formula	symmetry	case	method	remark	result
amorphous SiO2 of ordinary density, built by bond switching	-	one triplet O2 molecule	rev-vdW-DF2 on r²SCAN+rVV10 geometries	not checked against measurements; the glass is a bond-switching model; the search can miss sites where the gas takes an electron or reacts; in some cells a structure isn't fully relaxed	dissolution energy at the most favourable site (referenced to the free gas, negative for binding, 5-cell median) -0.24 eV
bare Cu(111)	-	reaction [C4H9S]* + Ru(tmm)(CO)3 → [C4H9S]Ru(tmm)(CO)2* + CO (Ru(tmm)(CO)3 = tricarbonyl(trimethylenemethane)ruthenium) at a full inhibitor layer of diethyl sulfide (bound by Et2S → C4H9S* + ½ H2; 2.7 per nm²), 1.48 nm² cell	rev-vdW-DF2//r²SCAN+rVV10	not checked against measurements; an unconfirmed saddle	E$_{TS}$ relative to the separated reactants 1.36 eV; energy barrier with respect to the adsorbed state 1.68 eV
InGaZnO$_{4}$ quenched into the amorphous state at 270 K ps⁻¹	-	O atom (bonded to 3 In and 1 Zn; 3.20 Å from the defect) at an O vacancy (charge +2; the missing O was bonded to 3 In; nearest metals In at 2.3 Å, In at 2.5 Å, In at 2.7 Å, In at 3.2 Å and Ga at 3.5 Å)	r2SCAN meta-GGA	such values missed their lab check; a learned potential made the glass	¹⁷O C_Q -2.36 MHz; η (EFG) 0.55
bare W(110)	-	reaction [C4H10O3P]H* + Hf(NMe2)4 → [C4H10O3P]Hf(NMe2)3* + HNMe2 (Hf(NMe2)4 = tetrakis(dimethylamido)hafnium) at a full inhibitor layer of butylphosphonic acid (bound by BuPO3H2 → PC4H10O3* + ½ H2; 5.4 per nm²), less one molecule per cell,, 1.48 nm² cell	optB88-vdW//r²SCAN+rVV10	not checked against measurements; a chelated product may be lower; a product has no bond to the surface, and might desorb; the reference layer relaxed to a lower form	ΔE, separated reactants → adsorbed products 0.30 eV
HfZrO$_{4}$ (hafnium zirconium oxide)	#7	Si$_{Hf}$, polar orthorhombic phase, Hf and Zr in alternate (001) planes, charge +1, spin 1/2, about C1 symmetry, nucleus: Hf with 7 O at 2.04 to 2.22 Å, 2.04 Å from the atom with the most spin	DD-PBE0 on HSE06 geometries	the isotropic part lacks core polarization	¹⁷⁷Hf Fermi contact hyperfine interaction -25.6 MHz; ¹⁷⁷Hf anisotropic hyperfine parameter b (A∥ = a + 2b) 0.56 MHz
monoclinic HfO2	P21/c	La on Hf's site next to a vacancy of O, charge +2, spin 1/2, on the O site with 3 Hf at a mean 2.08 Å, about C1 symmetry, nucleus: Hf with 7 O at 2.06 to 2.18 Å, 4.34 Å from the atom with the most spin	HSE06 hybrid DFT	the isotropic part lacks core polarization	¹⁷⁷Hf Fermi contact hyperfine interaction 4.89 MHz; ¹⁷⁷Hf anisotropic hyperfine parameter b (A∥ = a + 2b) 1.22 MHz
Si(111), with one H on each top Si atom	-	ordered monolayer of the alkyne C12H5F17 (Si-H* + R-C≡CH → Si-CH=CHR*, R = 1H,1H,2H,2H-perfluorodecyl), 2.61 molecules per nm², 1 per cell	r²SCAN+rVV10 on rev-vdW-DF2 geometries	not checked against measurements	ΔE$_{rxn}$ per molecule (vs uncoated surface + gas, negative if favourable) -2.76 eV
Si3≡Si• dangling bond near the Si$_{2}$N$_{2}$O/Si(001) interface	-	1.0 Å into the Si from interface 2, total charge 0, reaction: Si-H + H2O → Si-OH + H2	r²SCAN+rVV10	one path at one site in one model; the bonds that change differ from those named; not checked against measurements	E$_{a}$ (forward) 1.27 eV; activation energy of the reverse reaction 1.21 eV; reaction energy (negative = exothermic) 0.06 eV
PtAl intermetallic	#198	isolated [110] nanowire with a diameter of 0.95 nm, made, 34 atoms per repeat, as Al17Pt17, 300 K, current along the wire	PBEsol + non-self-consistent spin-orbit coupling on rescaled r²SCAN geometries	not checked against measurements; partly reconstructed from the ideal cut; very sensitive to the Fermi level	ballistic conductance G$_{b}$ 1.30 G₀; ballistic conductance per unit area 0.141 ×10¹⁵ S/m²; ballistic conductance per area normalized to the bulk value 0.706; conductivity normalised by its bulk value at the same constant τ 0.408
O_i in a-In-Ga-O (In:Ga = 1:2)	-	at a site where it rests at charge 0 as a peroxide ion, with O bonded to Ga at 1.93 Å, In at 2.58 Å, and O bonded to In at 2.09 Å, In at 2.22 Å	DD-PBE0	a learned potential made the glass; not checked against measurements, and a related check on crystals missed; one site in one model	(0/2−) CTL below the CBM 1.46 eV; (0/2−) CTL above the VBM 2.33 eV
Rh	-	(Au$_{Rh}$ + Vac$_{Rh}$) complex, in the lowest form on its migration path	r2SCAN meta-GGA	the same calculation in PBEsol missed its lab check	relaxation volume -1.4 Å^3
F-terminated Si$_{0.5}$Ge$_{0.5}$(100)-(2×1) with one F per dimer atom	-	etch step (*Si)SiF3 → *SiF + SiF2(g) (SiF2 leaving; once the site has reacted with 2 F2), at the Si that starts bonded to F at 1.56, F at 1.58, F at 1.59 and Si at 2.34 Å, whose 1.59 Å bond breaks, whose 2.34 Å bond breaks, 1.22 nm² cell	HSE06-D3(BJ)//r²SCAN+rVV10	r2SCAN+rVV10 missed its lab check on desorption; may include the relief of strain in an etched pit; one random arrangement of the alloy	net energy change of the reaction ending in isolated products 2.37 eV
Mg$_{3}$Au intermetallic	#194	r2SCAN structure	LAK	-	ρ₀λ product along a (constant mean free path approximation) 13.0 ×10⁻¹⁶ Ω m²; ρ₀λ product along c (constant mean free path approximation) 19.4 ×10⁻¹⁶ Ω m²; ratio λ/⟨σ⟩ of mean free path to direction-averaged conductivity (constant λ) 14.6 ×10⁻¹⁶ Ω m²
bilayer of WSSe (Se-W-S from the bottom) on MoSSe (Se-Mo-S from the bottom) sliding from AbA BcB to AbA CaC stacking	-	sites lettered from the bottom, anions in capitals, strained to a common lattice	rev-vdW-DF2	not checked against measurements	lattice parameter 3.231 Å; Δ(V$_{vac}$,top − V$_{vac}$,bottom) 120.8 mV; reversible 2D polarisation P$_{⊥}$ (half the absolute change in perpendicular dipole moment per unit area) 0.535 pC/m
the gas-phase ion-pair formation e⁻ + Ir(hfac) → Ir⁺ + hfac⁻ + e⁻	-	hfac: hexafluoroacetylacetonato	B2GP-PLYP-D3(BJ)//ωB97X-D3(BJ)	not checked against measurements; includes a large, rough spin-orbit shift; a ground state's spin is unsure	0 K thermochemical limit for the reaction 8.37 eV
the reaction CH3CH(CH3)CHC(CH3)CH3* → CH3C(CH3)CHC(CH3)CH3* + H* on Ru(0001)	-	-	harmonic transition-state theory on r²SCAN+rVV10//rev-vdW-DF2	the same calculation in rev-vdW-DF2 missed its lab check on barriers	base-10 logarithm of the forward reaction rate constant in s⁻¹ at 200 °C 12.1; base-10 logarithm of the forward reaction rate constant in s⁻¹ at 300 °C 12.3; base-10 logarithm of the forward reaction rate constant in s⁻¹ at 400 °C 12.4; base-10 logarithm of the per-site reverse rate constant in s⁻¹ at 300 °C and unit coverages 5.8; log10 of the reactive sticking probability at 300 °C 0.0
Mo	#229	substitutional Ru on the Mo site at the 1/2⟨111⟩ edge dislocation, Burgers vector 1/2⟨111⟩, line along ⟨112⟩, glide plane (110), one defect per 7.7 Å of line	RPBE on PBEsol geometries	the same calculation in r2SCAN missed its lab check in other metals	binding energy to the dislocation (positive = attractive) 0.86 eV
Ag–Ir pair (neutral atoms, isolated)	-	lowest electronic state found, relative to the separate atoms	scalar-relativistic CCSD(T)	not checked against measurements; lacks spin-orbit coupling, which matters here	pair potential V(r) at r = 1.1 Å 169.6 eV; pair potential V(r) at r = 1.2 Å 109.2 eV; pair potential V(r) at r = 1.3 Å 70.32 eV; pair potential V(r) at r = 1.4 Å 45.32 eV; pair potential V(r) at r = 1.5 Å 28.84 eV; pair potential V(r) at r = 1.6 Å 18.17 eV
the aqueous cleavage of the Al-O bond of AlF2(H2O)-OAl(OH)2(H2O) (a cluster model of Al2O3) by HCl	-	3 further explicit waters, etchant at 1 mol/L, its parts already together, a path on which the metal first binds the new group	ωB97M-V/SMD//B3LYP-D4	this method missed its lab check; includes the metal's uptake of water; the metal may hold too few waters; forms with a further bridge, which can be much lower, were left out	relative electronic energy of the pre-reactive complex (separated reactants set to zero) -110.6 kJ/mol; relative electronic energy of TS1 (Al–Cl bond forming, separated reactants = 0) -79.7 kJ/mol; relative electronic energy of the intermediate with the bond uncleaved and a new ligand other than water at the metal center (separated reactants = 0) -102.5 kJ/mol; electronic energy of TS2 (Al-O bond cleavage) relative to the separated reactants -70.1 kJ/mol; E$_{elec}$(PC) rel. to isolated reactants -79.3 kJ/mol
layered hexagonal (held flat) Al0.75Sc0.25N with Ga on 16.7% of the cation sites	-	clamped to the wurtzite phase's (0001) plane at +2% biaxial strain, one quasi-random Al28Sc12Ga8N48 cell	HSE06 on r²SCAN+rVV10 geometries	not checked against measurements	highest occupied eigenvalue with the wurtzite film's set to zero (anion alignment) 1.08 eV; bottom of the conduction band relative to that in the wurtzite film after aligning at the anion sites -0.31 eV
InP (space group F-43m) doped with 6.1×10²⁰ cm⁻³ Ge occupying 3.12% of the P sublattice	-	periodic array of neutral dopants, at the undoped r2SCAN+rVV10 lattice, no spin-orbit coupling	LAK on r²SCAN geometries	the same calculation in HSE06 missed its lab check	calculated Δ(E$_{C}$ − E$_{V}$) on doping for the host-like band edges -0.132 eV
clean RuAl(110)	-	surface Ru atom (bonded to 6 Al and 4 Ru, and to Ge and Cl of the adsorbate; 0.2 Å above the adsorbate-free surface's top heavy atom) beside reacted GeCl4 (split into ClGe (on Ru) and 3 × Cl (on Al and Ru)), coverage 1.00 per nm²	r²SCAN ΔSCF on r²SCAN+rVV10 geometries	its lab check passed, but had no case like this; its calibration, in a metal, may not carry over; other products may be lower	Ru 3d5/2 core-electron binding energy (CEBE) from E$_{F}$ on a scale anchored to one measured line 278.99 eV
CuCl$_{2}$ bulk	C2/m	etch reaction CuCl2(s) + THF(g) → CuCl2(THF)(g)	RPBE//r²SCAN+rVV10	only r2SCAN+rVV10 has a lab check's verdict	overall reaction energy, normalized per atom removed 0.18 eV
aqueous cleavage of the Si-B bond of Si(OH)3-BH3⁻ (a cluster model of boron-doped silicon) by water	-	3 further explicit waters, in pure water, direct path with no adduct	LC-ωPBE-D3(BJ)/SMD//B3LYP-D4	this method missed its lab check; the change with temperature is unreliable	log₁₀(k$_{TST}$/s⁻¹) per bond (pure H₂O, 80 °C) -9.1; log₁₀(k$_{TST}$/s⁻¹) per bond (pure H₂O, 160 °C) -6.7